Simulation summary

Task: estimate the HSE result for manganese mercury telluride (MnHgTe<sub>2</sub>) (R-3m, #166).
Answer: computed band gap 0.00 eV

Task: estimate the GGA-PBEsol result for the (001) surface of Y2FeC2 (C2/m) (5.6 Å film).
Answer: computed band gap 0.00 eV